First-principles data

crystal	symmetry	case	functional	result
Fe₃AlN₄	R3m	ε_biax = +2.4% in the (0001) plane, all other strains zero	DFT-PBEsol	density of states N(E) averaged over approximately E_F ± 0.2 eV 0.686 states/eV per atom; spin polarization near E_F -5.01 %; highest spin magnetic moment among all atomic sites 0.159 μ_B; half-trace of the in-plane stress tensor (compression negative) 13.57 GPa
V₃Se₄Te₂	P3m1	-	r2SCAN+D3(BJ)	density of states N(E) averaged over approximately E_F ± 0.2 eV 0.203 states/eV per atom; spin polarization near E_F 11.89 %; highest spin magnetic moment among all atomic sites 1.200 μ_B
TaMo₇	P4/mmm	-	DFT (LDA)	density of states N(E) averaged over approximately E_F ± 0.2 eV 0.542 states/eV per atom
Ti₄Pd₃Au	Pm	at the lattice parameters of Zr₄Pd₃Au	AM05	density of states N(E) averaged over approximately E_F ± 0.2 eV 1.403 states/eV per atom
hexagonal Sb2Te	P-3m1	+1.5% shear strain between [11-20] and [1-100]	r2SCAN+D3(BJ)	density of states N(E) averaged over approximately E_F ± 0.2 eV 0.072 states/eV per atom; total energy per atom referenced to zero strain 0.656 meV per atom; τ_shear 0.439 GPa
V₂Rh₂In	I4/mmm	at the lattice parameters of Ta₂Rh₂In	mBEEF	density of states N(E) averaged over approximately E_F ± 0.2 eV 0.902 states/eV per atom
ordered Sc₂Cd₀.₅Zn₀.₅Cu	R3̄m	biaxially strained by -0.75% in the (0001) plane	DFT (LDA)	density of states N(E) averaged over approximately E_F ± 0.2 eV 0.946 states/eV per atom
La₂Cu₂CSi₂	C2/m	-	DFT-r2SCAN	density of states N(E) averaged over approximately E_F ± 0.2 eV 0.494 states/eV per atom
PtMo₂Se₄Te₂	P3m1	-	r2SCAN+rVV10	density of states N(E) averaged over approximately E_F ± 0.2 eV 0.323 states/eV per atom
Au₄AgGa	Cmmm	-	r2SCAN+rVV10	density of states N(E) averaged over approximately E_F ± 0.2 eV 0.296 states/eV per atom
Sr₂CuO₂Cl₂	I4/mmm	ε_[110] = +2%, uniaxial	DFT-r2SCAN	density of states N(E) averaged over approximately E_F ± 0.2 eV 0.126 states/eV per atom; total energy per atom referenced to zero strain 3.161 meV per atom; tension-positive uniaxial stress 2.951 GPa
Re₅Ag₃	Cmm2	at the lattice parameters of Nb₅Ag₃	DFT-PBEsol	density of states N(E) averaged over approximately E_F ± 0.2 eV 0.992 states/eV per atom